Task: estimate the r2SCAN result for Ge2TeSe (R-3m).
Answer: r2SCAN-calculated ε$_{inf}$ 65.11

Q: What does the study of adsorption in HSE06+D4 (starting from r²SCAN's structures) give for the chalcopyrite silver gallium sulfide(110) surface?
A: The HSE06-D4 adsorption energy of CO is -0.39 eV.

Task: estimate the RPA, on RPBE's structures result for the AlPt$_{6}$Ta(001) surface (#123).
Answer: RPA adsorption energy of CO -1.65 eV

Q: What does HSE06, as a correction to r²SCAN+rVV10 give for the BaGe$_{7}$N$_{10}$(010) surface (#7) (atoms: as cut)?
A: The ionization potential from the HSE06 hybrid functional is 5.37 eV and the depth of the HSE06 conduction band minimum below the vacuum level is 1.50 eV.

Task: estimate the vdW-DF-cx result for IrSr$_{3}$ (#63).
Answer: calculated E$_{g}$ 0.00 eV

Task: estimate the r2SCAN result for the In$_{2}$Sc$_{6}$O(110) surface (#225).
Answer: work function Φ 3.43 eV

Q: What does r2SCAN give for the (11-2) surface of Hf3TiV8 (Cm)?
A: The γ$_{surf}$ is 2.18 J m-2.

Q: What does r2SCAN give for ZnAu$_{2}$Mg$_{3}$ (#164)?
A: The calculated E$_{g}$ is 0.00 eV.

Q: What does HSE06 give for V$_{24}$Al$_{7}$BO$_{72}$ (#2)?
A: The calculated direct band gap is 3.71 eV.

Task: estimate the r2SCAN result for CoMnPrGe$_{2}$ (#119).
Answer: ΔE$_{f}$ -0.57 eV/atom

Q: What does HSE06 give for Ag2CdSnTe2Se2 (C2)?
A: The calculated E$_{g}$ is 0.79 eV.

Task: estimate the r2SCAN result for Heusler InZrAu$_{2}$ (#225).
Answer: volumetric mass density 12.84 g/cm3, energy above the convex hull of competing phases 29 meV per atom, atomisation energy per atom 4.26 eV/atom and DOS at E$_{F}$ 0.31 per eV per atom

Q: What does r²SCAN+rVV10 give for the (010) surface of CuCd2InSe4 (Cm)?
A: The γ$_{surf}$ is 0.46 J m-2.

Task: estimate the r²SCANh result for Sn$_{7}$TiO$_{16}$ (#148).
Answer: net magnetization 0.00 μB/atom

Task: estimate the r²SCANh result for YAg40Sb7S32 (Cm).
Answer: calculated band gap with SOC 1.47 eV, volumetric mass density 6.10 g/cm3 and energy above the convex hull of competing phases 25 meV per atom

Q: What does r²SCAN for the defects, against the other code's G0W0 band edges give for BiLuO$_{4}$ (#13)?
A: The p-type Fermi-level pinning energy relative to the G₀W₀ valence band maximum is 1.45 eV and the n-type pinning energy below the G0W0 conduction band minimum is -0.24 eV.

Task: estimate the r²SCAN+rVV10 result for AuSe$_{2}$ (#11).
Answer: B$_{0}$ 38 GPa

Q: What does r2SCAN give for the Sc$_{4}$As$_{3}$Se(01$\bar{1}$8) surface (#166)?
A: The γ$_{surf}$ is 0.68 J m-2.

Q: What does r2SCAN give for YWN3 (C2/c)?
A: The static dielectric constant for point-charge screening is 14.9.

Q: What does r2SCAN give for In$_{2}$AuNi (#225)?
A: The B$_{0}$ is 111 GPa.

Task: estimate the r²SCAN+rVV10 result for a neutral vacancy on the selenium sublattice in Bi$_{2}$Pb$_{5}$Se$_{8}$ (#164) (Se-rich conditions).
Answer: formation energy 2.10 eV

Q: What does r2SCAN give for the TiCs$_{3}$Te$_{3}$(11$\bar{1}$) surface (#12) (remark: on (11−1), next to Ti)?
A: The dissociation barrier of adsorbed H$_{2}$ (r2SCAN) is 0.58 eV, the r²SCAN barrier height E$_{b}$ for dissociative chemisorption of gaseous H$_{2}$ is 0.509 eV and the DFT-r2SCAN transition-state energy for bond cleavage in H$_{2}$ is 0.51 eV.

Q: What does r2SCAN give for Al$_{4}$YCa (#216)?
A: The r.m.s. velocity on the Fermi surface is 5.40 10⁵ m/s, the a-axis plasma frequency is 4.34 eV, the plasma frequency along the b axis is 4.34 eV and the c-axis plasma frequency is 4.34 eV.

Q: What does r2SCAN give for the (01-12) surface of Mg2Ir3Si (R-3m)?
A: The work function Φ is 4.45 eV.